compound  space group  case  method  remark  result
FK₂N₂  C2/m  -  LDA  doubtful: it includes the strain energy of another functional's geometry  formation energy -1.34 eV/atom
Mg2Sc6O  Fm-3m  at 6 GPa  PBEsol  -  electronic density of states near the Fermi level (within about 0.2 eV) 1.007 states/eV per atom
HgSc₄Zr  P4/mmm  -  r2SCAN  -  formation energy -0.14 eV/atom
O₅Sc₂Sr₂  C2/m  -  LDA  doubtful: it includes the strain energy of another functional's geometry  formation energy -3.71 eV/atom